DFT results

Compound & Space group & Functional & Hill-averaged shear modulus G$_H$ [GPa] & Isotropic Young's modulus in the Voigt–Reuss–Hill (VRH) scheme [GPa] & Second-order elastic constant C$_{11}$ [GPa] & Second-order elastic constant C$_{12}$ [GPa] & Second-order elastic constant C$_{13}$ [GPa] & Second-order elastic constant C$_{33}$ [GPa] \\
\hline
BaRu$_2$O$_6$ & P-31m, no. 162 & MACE-MPA-0 (machine-learned potential) & 27.38 & 73.99 & 171.8 & 104.8 & 42.94 & 91.64 \\